clean (0001) face of Al$_{2}$O$_{3}$ in the alpha phase, surface Al atom (bonded to 3 O, and to F of the adsorbate; 0.7 Å above the adsorbate-free surface's top heavy atom; one of 2 alike) beside reacted MoF6 (split into F4Mo (on Al and O) and 2 × F (on Al)), 0.73 nm⁻² coverage
functional: PBEsol ΔSCF on r2SCAN+rVV10 geometries
remark: its lab check passed, but had no case like this; other products may be lower
core-level Al 2p3/2 binding-energy shift (relative to the substrate's own line): 0.25 eV

clean NiAl(110) surface, surface Al atom (bonded to 6 Ni and 2 Al, and to 2 F of the adsorbate; 0.5 Å above the adsorbate-free surface's top heavy atom) beside reacted WF6 (split into F5W (on Al and Ni) and F (on Al)), 1.08 nm⁻² coverage
functional: r2SCAN ΔSCF on r2SCAN+rVV10 geometries
remark: its lab check passed, but had no case like this; other products may be lower
core-level Al 2p3/2 binding-energy shift (relative to the substrate's own line): 1.24 eV
initial-state part of the Al 2p3/2 shift (relative to the substrate's own line): 1.12 eV
final-state (screening) part of the Al 2p3/2 shift (relative to the substrate's own line): 0.12 eV

clean AlN(10-10) surface, surface Al atom (bonded to 3 N, and to Cl of the adsorbate; 0.1 Å below the adsorbate-free surface's top heavy atom) beside reacted BCl3 (split into BCl2 (on Al and N) and Cl (on Al)), 1.08 nm⁻² coverage
functional: HSE06 ΔSCF on r2SCAN+rVV10 geometries
remark: its lab check passed, but had no case like this; other products may be lower
core-level Al 2p3/2 binding-energy shift (relative to the substrate's own line): 1.86 eV

clean RuAl(110) surface, Al atom (in CH3AlCl; bonded to C and Cl, and to 2 Ru of the surface) of reacted AlMeCl2 (split into CH3AlCl (on Ru) and Cl (on Al and Ru)), 1.00 nm⁻² coverage
functional: RPBE ΔSCF on r2SCAN+rVV10 geometries
remark: its lab check passed, but had no case like this; other products may be lower
core-level Al 2p3/2 binding-energy shift (relative to the substrate's own line): 1.18 eV

amorphous InGaZnO$_{4}$ surface with OH at an areal density of 6.9 nm⁻², Al atom (in C3H8AlO2; bonded to 2 O, and to 2 O of the surface) of the adsorbed product of the step O-AlMe(OiPr)* + H2O → O-Al(OH)(OiPr)* + CH4 (earlier: AlMe2(OiPr) monomer binds at O-H and loses Me as CH4), 0.86 nm⁻² coverage
functional: HSE06 ΔSCF on r2SCAN+rVV10 geometries
remark: not checked against measurements; one small patch, and a learned potential made the glass; the surface is metastable, as it has a lower form; the product may have lower forms
core-level Al 2p3/2 binding-energy shift (relative to Al bonded to O and 2 C in gaseous AlMe2(OiPr)): -0.82 eV